Calculated properties

- tetragonal rutile SnO2, pair made of Ta on the Sn site and Zn on the Sn site, charge +1, spin 1, about C1 symmetry, nucleus: Sn with 6 O at 2.02 to 2.19 Å, 4.93 Å from the atom with the most spin: DD-PBE0 on HSE06 geometries (remark: the isotropic part lacks core polarization) Fermi contact term of the ¹¹⁹Sn hyperfine interaction 69.4 MHz, axial component b of the tin-119 hyperfine tensor (A∥ = A_iso + 2b) 3.03 MHz